Computed values

crystal; symmetry; case; functional; remark; result
bilayer of a-Al2O3 on top of a-InGaZnO4; -; "O vacancy with added 2 H (charge +4; 6.3 Å into the amorphous InGaZnO4 from the interface; nearest its centre are Ga at 1.8 Å, O at 2.1 Å and O at 2.1 Å) in a stack"; PBEsol on HSE06 geometries; "atoms' shifts narrowly missed their lab check; one small model of the interface; includes a wider rearrangement of the stack; an unsure alignment; the passivant doesn't stay bonded at the defect"; initial-state In 3d binding-energy shift caused by the defect (one atom 5.0 Å from the defect's centre) 0.31 eV
amorphous In-Ga oxide (In:Ga = 3:1); -; "O atom (bonded to 3 In and 1 Ga; to 4 In without the defect; 2.54 Å from the defect) at interstitial H (charge -1; as H on metal; nearest metals In at 1.8 Å, In at 1.9 Å, Ga at 2.8 Å, In at 3.1 Å and In at 3.4 Å)"; LAK on r²SCAN geometries; "such values missed their lab check; a learned potential made the glass; usually not the lowest form at this charge"; quadrupole coupling C_Q of ¹⁷O -3.32 MHz
HfZrO4; Pc; Sr on Hf's site next to Sr on Hf's site, polar orthorhombic phase, Hf and Zr in alternate (001) planes, charge -1, spin 1/2, about C1 symmetry, nucleus: Zr with 7 O at 2.03 to 2.38 Å, 2.11 Å from the atom with the most spin; DD-PBE0 on HSE06 geometries; "this charge is never the stable one; the isotropic part lacks core polarization"; axial ⁹¹Zr hyperfine coupling b (A∥ = a + 2b) 0.78 MHz
GaP; F-43m, No. 216; Ni_Ga substitutional defect at a 90° Shockley partial with Ga core, Burgers vector 1/6⟨112⟩, line along ⟨110⟩, glide plane (111), core structure: glide set, with the double-period reconstruction, one defect per 15.4 Å of line; DFT (r2SCAN); -; "distance from Ni to its nearest atom (in the bulk, charge -1) 2.27 Å; Löwdin charge of Ni (in the bulk, charge -1) 0.83 e; Hirshfeld moment of Ni (in the bulk, charge -1) 1.23 μB"
unsupported 12-cation-layer slab model of the (10-10) surface of α-Al2O3 (corundum, R-3c); -; indices referred to a 4.8 × 4.8 × 13.0 Å cell, 2 × (2 N substituting for 3 O) per 62 Å² surface cell on each side; r²SCAN+rVV10; not checked against measurements; "mean bond length in cation layer 1 (counted from the surface, mean of both faces) 1.779 Å; mean bond length in cation layer 2 (counted from the surface, mean of both faces) 1.854 Å; mean bond length in cation layer 3 (counted from the surface, mean of both faces) 1.906 Å; mean bond length in cation layer 4 (counted from the surface, mean of both faces) 1.890 Å; mean bond length in cation layer 5 (counted from the surface, mean of both faces) 1.901 Å; mean bond length in cation layer 6 (counted from the surface, mean of both faces) 1.899 Å"
HfO2 (polar orthorhombic, Pca2_1) co-doped with La on 12.5% and Si on 6.25% of cation sites, with charge-compensating vacancies on 3.12% of the O sublattice; -; no applied stress, one SQS realization with cell contents Hf26La4Si2O62; DFT-LDA; not checked against measurements; "lattice constant a 5.199 Å; lattice constant b 5.065 Å; lattice constant c 5.076 Å"
A-type La2O3; -; C_O defect, charge 0, spin 1, on the O site with 6 La at a mean 2.73 Å, about C2h symmetry, nucleus: O with 4 La at 2.34 to 2.44 Å, 5.08 Å from the atom with the most spin, mean of 2 alike; hybrid DFT (HSE06); -; "principal ¹⁷O hyperfine value (smallest in size) -0.75 MHz; principal ¹⁷O hyperfine value (middle in size) -0.79 MHz; principal ¹⁷O hyperfine value (largest in size) -2.36 MHz; core-polarization part of the isotropic ¹⁷O hyperfine coupling 0.39 MHz"
amorphous phase of In-Ga-Zn-O with 2:1:3 cation stoichiometry; -; "O atom (bonded to 1 In, 2 Ga and 1 Zn; to 2 Ga and 1 Zn without the defect; 3.96 Å from the defect) at an O vacancy holding two H (charge +2; as one H on metal and a hydroxyl; the missing O was bonded to 3 In and 1 Zn; nearest metals In at 2.0 Å, Zn at 2.3 Å, In at 2.4 Å, In at 2.8 Å and Zn at 2.8 Å)"; HSE06 on r²SCAN geometries; "such values missed their lab check; a learned potential made the glass"; quadrupole coupling C_Q of ¹⁷O 3.04 MHz
the reaction H2O2* → OOH* + H* on Ir(111) precovered with 1.9 (Cp) per nm²; -; 1.61 nm² cell; harmonic transition-state theory on optB88-vdW//rev-vdW-DF2; "the same calculation in rev-vdW-DF2 missed its lab check on clean surfaces' barriers; the layer has a lower arrangement that the search missed; any barrier to entering the layer is left out"; log10 of the reaction probability per collision from the gas (300 °C, if the layer doesn't block it) -0.2
Ta; Im-3m, No. 229; Bi in solid solution; DFT (r2SCAN); this method missed its lab check on differences between solutes; equilibrium activation energy of diffusion by vacancies, from its most stable site 3.73 eV
baddeleyite-type HfO2; -; Lu_Hf-Lu_Hf, spin-polarized, total moment 1 μB at charge state -1 and 0 μB at charge state -2, not the lowest-energy structure but a metastable one at charge state -1; HISS; "one charge is never the lowest (negative U); the pair isn't bound at some charges; the host also self-traps holes; from an extrapolated curve; such barriers missed their lab check, and real ones can be far lower"; "classical capture barrier from the configuration-coordinate curves (hole capture at charge -2) 0.00 eV; Marcus capture barrier (hole capture at charge -2) 0.01 eV"
BN; F-43m, No. 216; S_N-Va_B, charge +1, spin 1/2, about Cs symmetry, nucleus: N with 3 B at 1.53 to 1.56 Å, 2.86 Å from the atom with the most spin; r²SCAN on HSE06 geometries; may be spin-contaminated; "quadrupole coupling eQVzz/h of ¹⁴N 2.28 MHz; net spin on the atom (in its Voronoi cell) -0.482 electrons"
amorphous In-Ga oxide (In:Ga = 2:1); -; "Ga atom (bonded to 6 O; 3.67 Å from the defect) at an O vacancy holding one H (charge -1; as H on metal; the missing O was bonded to 2 In and 2 Ga; nearest metals In at 1.9 Å, Ga at 1.9 Å, Ga at 2.1 Å, In at 2.6 Å and Ga at 3.5 Å)"; LAK on r²SCAN geometries; "such values missed their lab check; a learned potential made the glass; metals trap two of the electrons, and in HSE06 such forms are almost never as stable as charge +1; the sign means little, as η is near 1"; quadrupole coupling C_Q of ⁷¹Ga -16.5 MHz
gaseous InH3(NH3); -; name: amminetrihydridoindium; binary-encounter-Bethe (BEB) theory on G0W0 levels//ωB97X-D3(BJ); not checked against measurements; "total electron-impact ionization cross section at 70 eV 9.19 Å²; total electron-impact ionization cross section at 100 eV 8.91 Å²; total electron-impact ionization cross section at 200 eV 7.19 Å²; total electron-impact ionization cross section at 500 eV 4.36 Å²; total electron-impact ionization cross section at 1000 eV 2.70 Å²"
[Ba(H3SiO4)(H2O)8]+ in water; -; "capped square antiprismatic, singlet, ligand bound by 1 OH, protonated at O ×2 and coordinated O; ligand, in any protonation state: silicate"; ωB97M-V/SMD//B3LYP-D4 with 12 explicit outer waters; -; total intrinsic atomic orbital charge on the outer waters 0.37 e
C; Fd-3m, No. 227; Mg_C-C_i, q = -2, point group C1, approximately Cs; RPBE at r²SCAN's lattice; the defect has a further local mode, which wasn't calculated; mean distance from C to 2 C neighbours (for the defect's C) 1.534 Å